{"formula": "C4H6N6O3", "sg": "C2/c", "xc": "EV93", "remark": "doubtful", "direction-averaged hole mass m_h (harmonic mean) [m₀]": 4.332}
{"formula": "ordered Si0.125Ge0.875", "sg": "P-4m2", "case": "at 3 GPa", "xc": "r2SCAN", "direction-averaged hole mass m_h (harmonic mean) [m₀]": 0.104}
{"formula": "Ba3PbS4 (barium lead sulfide)", "sg": "P4/mmm", "xc": "r2SCAN", "direction-averaged hole mass m_h (harmonic mean) [m₀]": 0.352}
{"formula": "Be5Cd3S4Se4", "sg": "P3m1", "case": "at 4 GPa", "xc": "PBEsol", "direction-averaged hole mass m_h (harmonic mean) [m₀]": 0.352}
{"formula": "Sc3GaAl2N6 (scandium gallium aluminum nitride)", "sg": "Cm", "case": "+0.8% uniaxial strain along [001]", "xc": "SCAN", "direction-averaged hole mass m_h (harmonic mean) [m₀]": 0.629, "energy difference ΔE with respect to the unstrained lattice [meV per atom]": 0.592, "σ_uniaxial (tensile > 0) [GPa]": 2.131}
{"formula": "ZrPtS4 (zirconium platinum sulfide)", "sg": "P2/m", "xc": "rSCAN", "direction-averaged hole mass m_h (harmonic mean) [m₀]": 0.641}
{"formula": "ZrAg2Ba2Se4S", "sg": "Cm", "xc": "MS0", "direction-averaged hole mass m_h (harmonic mean) [m₀]": 0.402}
{"formula": "Ca4K4AsP3", "sg": "P-1", "xc": "r2SCAN", "remark": "doubtful", "direction-averaged hole mass m_h (harmonic mean) [m₀]": 1.479}
{"formula": "PbBeZn2Se4 (lead beryllium zinc selenide)", "sg": "P3m1", "xc": "HLE17", "direction-averaged hole mass m_h (harmonic mean) [m₀]": 0.553}
{"formula": "TaScN2O", "sg": "P4mm", "case": "at 10 GPa", "xc": "TPSS", "remark": "doubtful", "direction-averaged hole mass m_h (harmonic mean) [m₀]": 0.485}
{"formula": "K2Na4I5Cl", "sg": "C2/m", "xc": "AM05", "direction-averaged hole mass m_h (harmonic mean) [m₀]": 0.997}
{"formula": "HfSn3O8", "sg": "P2", "case": "at 3 GPa", "xc": "PBEsol", "remark": "doubtful", "direction-averaged hole mass m_h (harmonic mean) [m₀]": 2.393}
{"formula": "HgMg3Se3Te", "sg": "P3m1", "xc": "LDA", "remark": "doubtful: the gap is so narrow that the bands may be inverted", "direction-averaged hole mass m_h (harmonic mean) [m₀]": 0.152}
{"formula": "CaPb3Ge2O8", "sg": "C2", "case": "+1% uniaxial strain along [010]", "xc": "r2SCAN+SOC", "remark": "doubtful", "direction-averaged hole mass m_h (harmonic mean) [m₀]": 1.750}
{"formula": "C17H22O5S", "sg": "P1", "case": "at 6 GPa", "xc": "r2SCAN+D3(BJ)", "remark": "doubtful: the cell isn't fully relaxed", "direction-averaged hole mass m_h (harmonic mean) [m₀]": 2.615}
{"formula": "In2GaPAs2", "sg": "Pm", "xc": "r2SCAN", "remark": "doubtful: the gap is so narrow that the bands may be inverted", "direction-averaged hole mass m_h (harmonic mean) [m₀]": 0.082}
{"formula": "C4H5IN2O", "sg": "P-1", "case": "at 2 GPa", "xc": "PBEsol+D3", "direction-averaged hole mass m_h (harmonic mean) [m₀]": 2.453}
{"formula": "C2H6Hg2O6S2", "sg": "C2/c", "case": "at 6 GPa", "xc": "LDA", "remark": "doubtful", "direction-averaged hole mass m_h (harmonic mean) [m₀]": 1.810}
{"formula": "La2SiO5", "sg": "C2/c", "case": "+3% biaxial strain in the (001) plane", "xc": "r2SCAN", "remark": "doubtful", "direction-averaged hole mass m_h (harmonic mean) [m₀]": 2.422}
{"formula": "Pb2BiNbO6 (lead bismuth niobium oxide)", "sg": "C2/m", "xc": "r2SCAN", "direction-averaged hole mass m_h (harmonic mean) [m₀]": 0.490, "median optical transition energy [eV]": 5.625}
{"formula": "Hg3Pb3S2Se4", "sg": "Cm", "xc": "PBEsol", "direction-averaged hole mass m_h (harmonic mean) [m₀]": 0.493}
{"formula": "C4H10N4S2", "sg": "P2_1/c", "xc": "r2SCAN+D3(BJ)-ATM", "direction-averaged hole mass m_h (harmonic mean) [m₀]": 2.338}
{"formula": "Al2TiO5 (aluminum titanium oxide)", "sg": "Pnnm", "case": "at 5 GPa", "xc": "r2SCAN", "remark": "doubtful", "direction-averaged hole mass m_h (harmonic mean) [m₀]": 3.624}
{"formula": "8H-ZnS", "case": "+2.4% biaxial strain in the (11-20) plane", "experimental value": "unstrained ZnS (phase not stated): hole mass 0.58 m_e (300 K, zincblende and wurtzite not distinguished)", "xc": "r2SCAN", "direction-averaged hole mass m_h (harmonic mean) [m₀]": 0.464, "energy difference ΔE with respect to the unstrained lattice [meV per atom]": 9.513, "average in-plane stress (tensile positive) [GPa]": 3.341}